We ran PBE barriers and bonds in kinetic Monte Carlo on the Rh epilayer grown at 0.5 monolayers/s on a (100)-oriented Rh substrate at 600 K and found that its log10 of the island density in cm⁻² is 12.65 and its relative exposed seed area (1 ML deposited) is 10.7 %.
When Pd on Pd(100), at 710 K and 100 ML/s is calculated with PBE barriers and bonds in kinetic Monte Carlo, the log10 of the island density in cm⁻² is 12.32 and the relative exposed seed area (1 ML deposited) is 3.62 %.